Calculated properties

Within PBE, AuCu3OS [R3m] is found to have a polycrystalline shear modulus in the Voigt-Reuss-Hill approximation of 4.38 GPa, a VRH Young's modulus of 12.91 GPa, a second-order elastic constant C11 of 91.43 GPa, a second-order elastic constant C12 of 79.98 GPa, a second-order elastic constant C13 of 82.68 GPa and a second-order elastic constant C33 of 87.19 GPa.